Simulation summary

| formula | symmetry | case | theory | remark | result |
|---|---|---|---|---|---|
| rhombohedral InGa₂AlO₆ | #146 | germanium replacing gallium (site 2 of 2), 1 in 8 | PBEsol | - | lattice constant a 5.090 Å; lattice constant c 13.73 Å; mean distance from the doped site to its 6 nearest neighbours 1.945 Å; change in volume per atom 1.187 % |
| (010)-oriented orthorhombic Cu₂GeSe₃ surface | - | 17.8 Å film | r2SCAN | doubtful: it includes the strain energy of another functional's geometry | surface energy 0.31 J/m2 |
| monoclinic ordered Ga₀.₅Al₀.₅N | #8 | cadmium replacing aluminum (site 2 of 3), 1 in 9 | PBEsol | - | net spin moment of the cell 0.914 μB; largest spin moment on one atom 0.132 μB |
| tetragonal Mn2As | P4/nmm | (001) surface, 6.3 Å film | PBE | doubtful | net moment 1.81 μB/atom |
| PtPdGe2 | Pmc21 | - | PBEsol | - | density of states within about 0.2 eV of the Fermi level 0.246 states/eV per atom |
| (112̄0)-oriented rhombohedral ordered GaAs₀.₈Sb₀.₂ surface | #160 | 6.2 Å film | PBE | - | surface energy 0.54 J/m2 |
| (110)-oriented tetragonal TiTaRu₂ surface | #123 | 8.7 Å film | PBE | doubtful: it includes the strain energy of another functional's geometry | surface energy 2.20 J/m2 |
| orthorhombic W₂Co₅Mo | #65 | - | PBE | - | density of states within about 0.4 eV of the Fermi level 0.949 states/eV per atom; spin polarisation near the Fermi level -2.23 %; largest spin moment on one atom 1.111 μB |
| Bi2O2Te | I4/mmm | (101) surface, 7.6 Å film | PBE | - | ionization energy 4.36 eV |
| MgAl3 | P63/mmc | - | CHGNet 0.3.0 (machine-learned potential) | - | volume 17.8 Å³/atom |
| SnSi4C3Ge2 | Cm | - | GFN1-xTB (tight binding) | - | density of states within about 0.4 eV of the Fermi level 0.130 states/eV per atom |
| (112̄0)-oriented trigonal EuGaAl₂As surface | #156 | 8.5 Å film | PBEsol | - | surface energy 0.83 J/m2 |
| orthorhombic LaY₂TaO₇ | #63 | - | RPBE | doubtful: it includes the strain energy of another functional's geometry | energy of mixing from La3TaO7 and Y3TaO7 in the Cmcm structure -30.55 meV/atom |
| (001)-oriented triclinic ordered PbSe₀.₅Te₀.₅ surface | #2 | 7.3 Å film | PBEsol | - | surface energy 0.44 J/m2 |
| trigonal Mo₂S₂SeTe | #156 | bismuth replacing tellurium, 1 in 4 | PBE+D3(BJ) | - | substitution energy 1.17 eV |
| (111)-oriented L12 PdCu₃ surface | #221 | 6.4 Å film | PBE | - | mean distance to the nearest neighbour 2.591 Å; distance between the film's outermost nuclei 4.291 Å; shortest distance between two atoms 2.575 Å |
| rock-salt ZrC | Fm-3m | (001) surface, 11.7 Å film | PBEsol | - | density of states within about 0.2 eV of the Fermi level 0.182 states/eV per atom |
| orthorhombic NaPdPSe₄ | #69 | neutral phosphorus self-interstitial, 28-atom cell | PBEsol | - | largest shift of a host atom 2.044 Å |
| (110)-oriented 3C-SiC surface | - | 4.6 Å film, hydrogen-capped | LDA | - | electron affinity 2.85 eV |
| HfZr2TiSi4 | Pm | Na substituting for Zr (site 1 of 2), 1 in 8 | PBE | - | substitution energy 3.31 eV |
| orthorhombic ordered NiGe₀.₅Si₀.₅ | #25 | - | PBE | doubtful: it includes the strain energy of another functional's geometry | energy of formation -0.27 eV/atom |
| TiWAl6 | P4/mmm | Fe substituting for W, 1 in 4 | PBEsol | - | density of states within about 0.4 eV of the Fermi level 0.329 states/eV per atom; spin polarisation near the Fermi level -13.45 %; net spin moment of the cell 2.101 μB; largest spin moment on one atom 1.803 μB |
| (110)-oriented tetragonal Rb₄HCl₃ surface | #123 | 12.9 Å film | HSE06@PBE | - | calculated smallest direct gap 4.015 eV |
| hexagonal Hf₂TaNbN₄ | #187 | sodium replacing hafnium, 1 in 8 | SevenNet-l3i5 (machine-learned potential) | - | substitution energy 2.16 eV |
| trigonal CoAgCu₂ | #156 | iron replacing cobalt, 11.1% Fe | PBEsol | - | density of states within about 0.4 eV of the Fermi level 0.681 states/eV per atom; spin polarisation near the Fermi level -54.46 %; net spin moment of the cell 15.23 μB; largest spin moment on one atom 2.770 μB |
| (110)-oriented tetragonal ordered K₀.₅Na₀.₅H surface | #123 | 10.3 Å film | LDA | - | distance between the film's outermost nuclei 8.106 Å; shortest distance between two atoms 2.304 Å |
| HfWTe8 | P422 | - | PBE | - | bulk modulus 33 GPa |
| orthorhombic MgCd₂Te₃ | #44 | zinc replacing magnesium, 1 in 5 | PBEsol | - | lattice constant a 4.568 Å; lattice constant b 13.68 Å; lattice constant c 6.435 Å; mean distance from the doped site to its 4 nearest neighbours 2.649 Å; change in volume per atom -1.198 % |
| (110)-oriented tetragonal MgZrRuIn surface | #99 | 4.6 Å film | optB88-vdW | doubtful: it includes the strain energy of another functional's geometry | surface energy 1.38 J/m2 |
| monoclinic Ge₂Sb₂Te₅ | #8 | - | PBEsol | - | lattice constant a 13.35 Å; lattice constant b 6.007 Å; lattice constant c 9.428 Å |
| monoclinic Ag₂TaNbO₆ | #5 | - | PBE | - | mean distance from Ag to its 4 nearest neighbours 2.553 Å |
| orthorhombic ordered W₀.₂₅Mo₀.₇₅S₂ | #25 | neutral antisite tungsten on the molybdenum sublattice (site 3 of 3), 24-atom cell | GFN1-xTB (tight binding) | doubtful: it relaxed to a cell whose proportions differ from the given one's by over 8% | calculated widest gap near the Fermi level 1.205 eV; calculated gap between filled and empty levels 1.205 eV |